Computed values

Within GGA-PBEsol, TaSi<sub>4</sub>C<sub>5</sub> (P3m1) is found to have a ΔE<sub>f</sub> of -0.10 eV atom⁻¹.
Cs<sub>4</sub>SnPI<sub>3</sub> (P-6m2) was studied in GGA-PBE, where its ΔE<sub>f</sub> equals -1.05 eV atom⁻¹.
Within GGA-PBEsol, the zirconium zinc silicide ZrZnSi (P-62m) is found to have a ΔE<sub>f</sub> of -0.59 eV atom⁻¹.
the strontium titanium lead oxide Sr<sub>2</sub>TiPbO<sub>6</sub> (Amm2) was studied in GGA-PBE, where its ΔE<sub>f</sub> equals -2.37 eV atom⁻¹.
Within PBE+U, intermetallic Tb<sub>5</sub>Gd<sub>3</sub>Ni<sub>2</sub>Ag<sub>2</sub> (F-43m) is found to have a ΔE<sub>f</sub> of -0.26 eV atom⁻¹.
Within GGA-PBEsol, TiSSe (P-6m2) (P-6m2 order with 50% unlike pairs) (remark: doubtful: it includes the strain energy of another functional's geometry) is found to have a ΔE<sub>f</sub> of -1.11 eV atom⁻¹.
Within LAK, the strontium bismuth titanium oxide SrBi<sub>2</sub>TiO<sub>6</sub> (R32) is found to have a ΔE<sub>f</sub> of -2.10 eV atom⁻¹.
Within rev-vdW-DF2, Pt<sub>3</sub>SSe<sub>5</sub> (P3m1) is found to have a ΔE<sub>f</sub> of -0.39 eV atom⁻¹.
the tantalum niobium oxide TaNbO<sub>5</sub> (Pm) was studied in GGA-PBEsol (remark: doubtful: it includes the strain energy of another functional's geometry), where its ΔE<sub>f</sub> equals -2.78 eV atom⁻¹.
Within SevenNet-l3i5 (machine-learned potential), the tantalum niobium nitride Ta<sub>2</sub>Nb<sub>3</sub>N<sub>5</sub> (P-6m2) is found to have a ΔE<sub>f</sub> of -1.14 eV atom⁻¹.
W2S3Se (P-3m1) (P-3m1 order with 20% unlike pairs) was studied in r²SCAN (remark: doubtful: it includes the strain energy of another functional's geometry), where its ΔE<sub>f</sub> equals -0.82 eV atom⁻¹.
Within GGA-PBE, M-type LuTaO<sub>4</sub> is found to have a ΔE<sub>f</sub> of -3.29 eV atom⁻¹.